Simulation summary

Compound & Space group & System & Theory & Mean density of states in a window of roughly ±0.2 eV centred on EF [states/eV per atom] & Applied uniaxial stress (σ > 0 for tension) [GPa] \\
\hline
tetragonal V5Mo3 & P4/mmm, tetragonal & +2.4% strain along the [001] axis, no transverse cell relaxation & DFT-r2SCAN & 1.106 & 7.665 \\